{"formula": "WO3", "sg": "Pm-3m", "case": "-1% uniaxial strain along [110]", "xc": "vdW-DF-C09", "remark": "without LO-TO splitting", "highest-frequency Γ mode without LO–TO splitting [cm^-1]": 609}